r²SCAN+rVV10 with HSE06 band edges gives a WSe2/ZrS3 van der Waals heterostructure an electron barrier from the lower sheet into the upper of 1.06 eV. r²SCAN+rVV10 with HSE06 band edges predicts that a BiClTe/SnSe2 van der Waals heterostructure has an electron barrier from the lower sheet into the upper of 0.549 eV. r²SCAN+rVV10 with HSE06 band edges predicts that a MoSi2N4/MoSeS van der Waals heterostructure has an electron barrier from the lower sheet into the upper of 0.765 eV. r²SCAN+rVV10 with HSE06 band edges gives an In2Se3-tet/MgAl2Se4 van der Waals heterostructure an electron barrier from the lower sheet into the upper of -0.730 eV.